ordered AuInS1.5Te0.5 in C2 was studied in DFT (r2SCAN), where its Debye temperature (elastic) equals 152.2 K.
Within hybrid DFT (HSE06), BaNb6O16 in Amm2 is found to have a heat of formation of -2.81 eV atom⁻¹.
Within DFT (PBEsol), Al3Co2Ni3 in Amm2 is found to have a mean atomic volume of 11.2 Å^3/atom.
BiFeO in R-3m was studied in DFT (r2SCAN), where its heat of formation equals -0.67 eV atom⁻¹.